Compound & Symmetry & Functional & Mean electron effective mass [electron masses] \\
\hline
ScY2AlN4 & Cmmm & vdW-DF-cx & 0.20 \\
Sn3SSeTe & I4mm & DFT-PBE & 0.21 \\